{"compound": "ordered Y2Al0.5In0.5N3", "space_group": "Pmmm, no. 47", "system": "(1+1) SL", "method": "GGA-PBE", "remark": "doubtful", "mean electron effective mass [electron masses]": 0.33}
{"compound": "ordered AlSb0.5As0.5", "space_group": "Pmn2_1, no. 31", "system": "(2+2) SL", "method": "GGA-PBE", "mean electron effective mass [electron masses]": 0.40}
{"compound": "LaScAl2O6", "space_group": "P4/mmm, no. 123", "system": "(1+1) SL", "method": "GGA-PBEsol", "mean electron effective mass [electron masses]": 0.74}
{"compound": "Cs2CdPbBr3Cl3", "space_group": "R3m, no. 160", "system": "(1+1) SL", "method": "GGA-PBEsol", "remark": "doubtful", "mean electron effective mass [electron masses]": 0.29}
{"compound": "ordered Mo0.5W0.5S0.5Se1.5", "space_group": "P3m1, no. 156", "system": "(2+2) SL", "method": "DFT-LDA", "mean electron effective mass [electron masses]": 0.51}
{"compound": "ordered Na0.5Li0.5Se", "space_group": "P6_3/mmc, no. 194", "method": "GGA-PBEsol", "mean electron effective mass [electron masses]": 0.28}
{"compound": "ordered AgIn0.5Ga0.5Se2", "space_group": "P222_1, no. 17", "system": "(2+2) SL", "method": "r²SCAN", "mean electron effective mass [electron masses]": 0.08}
{"compound": "ordered MoSe0.25Te1.75", "space_group": "Pm, no. 6", "method": "rev-vdW-DF2", "remark": "doubtful", "mean electron effective mass [electron masses]": 0.53}